short-circuited TiN(111)/wz-Al0.67Sc0.33N(0001)/TiN(111) heterostructure with each electrode terminated by its Ti plane, 8 cation planes thick, ordered alloy with zigzag chains of the rarer cation, rock-salt TiN strained to fit the film, abrupt single-domain model, with 1 N added for each outermost cation at its top interface, at the top electrode
functional: r2SCAN+rVV10
remark: this method missed its lab check; the electrode is strained by up to 5.6%; an electrode reconstructed; includes any change in the interface's bonding
change in electron Schottky barrier height on polarization reversal (P away from minus toward the electrode): 0.04 eV
Φn(P away from electrode) − Φn(P toward electrode), scaled to a thick film: 0.04 eV
effective screening length λ_eff: 0.002 Å

a shorted capacitor of tetragonal (P4mm) PbTiO3 (001) between Rh-ended RhAl(001) electrodes, 17 cation planes thick, ending in TiO2, CsCl-type RhAl strained to fit the film, abrupt single-domain model
functional: PBEsol with a finer k-mesh on r2SCAN+rVV10 geometries
remark: the same calculation in r2SCAN+rVV10 missed its lab check; the electrode is strained by up to 7.8%; carriers spilled into the film in r2SCAN+rVV10, so barriers and fields reflect a pinned band edge, not the interface; includes any change in the interface's bonding
change in electron Schottky barrier height on polarization reversal (P away from minus toward the electrode): 0.93 eV

a shorted capacitor of polar (Pca21) HfO2 (111) between N-ended WN(0001) electrodes, 6 cation planes thick, NiAs-type WN strained to fit the film, abrupt single-domain model, polarization counted from cubic fluorite
functional: TASK on r2SCAN+rVV10 geometries
remark: the same calculation in r2SCAN+rVV10 missed its lab check; the electrode is strained by up to 5.0%; an electrode reconstructed; includes any change in the interface's bonding
change in electron Schottky barrier height on polarization reversal (P away from minus toward the electrode): -0.89 eV

a shorted capacitor of tetragonal (P4mm) BaTiO3 (001) between Pt(001) electrodes, 13 cation planes thick, ending in TiO2, fcc Pt strained to fit the film, abrupt single-domain model
functional: r2SCAN+rVV10
remark: this method missed its lab check; carriers spilled into the film in r2SCAN+rVV10, so barriers and fields reflect a pinned band edge, not the interface; includes any change in the interface's bonding
change in electron Schottky barrier height on polarization reversal (P away from minus toward the electrode): 0.54 eV
Φn(P away from electrode) − Φn(P toward electrode), scaled to a thick film: 0.91 eV
effective screening length λ_eff: 0.117 Å

short-circuited Ti(0001)/wurtzite AlN(0001)/Ti(0001) capacitor, 8 cation planes thick, hcp Ti strained to fit the film, single domain
functional: r2SCAN+rVV10
remark: this method missed its lab check; the electrode is strained by up to 5.9%; an interface reacted; includes any change in the interface's bonding
change in electron Schottky barrier height on polarization reversal (P away from minus toward the electrode): -1.11 eV
Φn(P away from electrode) − Φn(P toward electrode), scaled to a thick film: -1.07 eV
effective screening length λ_eff: -0.035 Å

short-circuited NbN(111)/wz-Al0.67Sc0.33N(0001)/NbN(111) heterostructure with each electrode terminated by its Nb plane, 8 cation planes thick, ordered alloy with zigzag chains of the rarer cation, rock-salt NbN strained to fit the film, abrupt single-domain model
functional: TASK on r2SCAN+rVV10 geometries
remark: the same calculation in r2SCAN+rVV10 missed its lab check; the electrode is strained by up to 5.0%; includes any change in the interface's bonding
change in electron Schottky barrier height on polarization reversal (P away from minus toward the electrode): 0.65 eV

short-circuited Mo(110)/Hf0.5Zr0.5O2(001)/Mo(110) capacitor with a polar Pca2_1 film, 8 cation planes thick, ordered alloy, bcc Mo strained to fit the film, abrupt single-domain model, polarization counted from cubic fluorite, with La in place of all the outermost cations and 1/2 O removed for each outermost cation at its top interface, at the top electrode
functional: PBEsol on r2SCAN+rVV10 geometries
remark: the same calculation in r2SCAN+rVV10 missed its lab check; includes any change in the interface's bonding
change in electron Schottky barrier height on polarization reversal (P away from minus toward the electrode): 0.69 eV

a shorted capacitor of polar (Pca21) Hf0.5Zr0.5O2 (001) between TiN(110) electrodes, 8 cation planes thick, ordered alloy, rock-salt TiN strained to fit the film, abrupt single-domain model, polarization counted from cubic fluorite
functional: PBEsol on r2SCAN+rVV10 geometries
remark: the same calculation in r2SCAN+rVV10 missed its lab check; includes any change in the interface's bonding
change in electron Schottky barrier height on polarization reversal (P away from minus toward the electrode): 1.04 eV